First-principles data

According to HSE, Zr2PtCo3Si4 (zirconium platinum cobalt silicide) (P-4m2, #115) has an energy of formation of -0.76 eV per atom.